Computed values

At the PBEsol ΔSCF on r²SCAN+rVV10 geometries level, a surface Ir atom (bonded to 9 Ir, and to Cl of the adsorbate; 1.2 Å below the adsorbate-free surface's top heavy atom) beside reacted AlMeCl2 (split into AlCl2 (on Ir and O) and CH3 (on O)) on (2×2) phase of fcc-site O on Ir(111) at 1/4 ML coverage (areal coverage of 0.98 per square nanometer) (remark: its lab check passed, but had no case like this; other products may be lower) shows a core-level Ir 4f7/2 binding energy (from the Fermi level, calibrated to one measured line) of 60.46 eV and a core-level Ir 4f7/2 binding-energy shift (relative to the substrate's own line) of -0.35 eV.